[r²SCAN] K₆CoS₄ (213̄0) surface (space group P6₃mc, no. 186): surface energy γ = 0.3 J/m²
[GGA-PBEsol] chalcopyrite ZnGeSb₂ (1 1 2) surface (space group I4̄2d, no. 122): surface energy γ = 0.6 J/m²
[r²SCAN] Pd2Al (space group Pnma), (001) surface: surface energy γ = 1.7 J/m²
[r²SCAN] Zr₂Al₃ (1 0 1) surface (space group Fdd2, no. 43): surface energy γ = 1.9 J/m²